formula  case  method  shortest S-O distance (center to ligand) [Å]  longest S-O distance (center to ligand) [Å]  O-S-O angle [degrees]
gaseous S(OtBu)2⁺  doublet, cation of: bis(tert-butoxo)sulfur  ωB97X-D3(BJ)  1.521  1.551  106